Simulation summary

Formula & Symmetry & Theory & Volume per atom [A^3/atom] \\
\hline
Ga2 La1 Sc2 & I4/mmm & r2SCAN+SOC & 24.2 \\
ordered Mg$_{0.25}$Zn$_{0.5}$Hg$_{0.25}$S$_{0.25}$Te$_{0.75}$ & Amm2 & PBEsol & 28.4 \\